Computed values

a vacancy on an As site with F incorporated, near the interface of Al2O3 on In0.5Ga0.5As(001) with As termination (1.1 Å into the In0.5Ga0.5As from interface 1, the upper As-terminated (001) face of In0.5Ga0.5As against Al2O3) was studied in HISS (remark: one site in one model; a metastable level in HSE06; the same calculation in HSE06 missed its lab check), where its thermodynamic charge transition level ε(+1/0) referenced to the In0.5Ga0.5As valence band maximum equals 0.54 eV.
a vacant In site close to the coherent, pseudomorphic In0.5Ga0.5As/InP(001) interface (8.1 Å into the In0.5Ga0.5As from interface 1, at a site bonded to 4 As) was studied in HSE (remark: one site in one model; one charge is only metastable; this method missed its lab check), where its thermodynamic charge transition level ε(-2/-3) referenced to the In0.5Ga0.5As valence band maximum equals 0.58 eV, its trap level (-2/-3) below EC of In0.5Ga0.5As equals -0.07 eV, its thermodynamic charge transition level ε(-2/-3) referenced to the InP valence band maximum equals 1.05 eV and its trap level (-2/-3) below EC of InP equals 0.27 eV.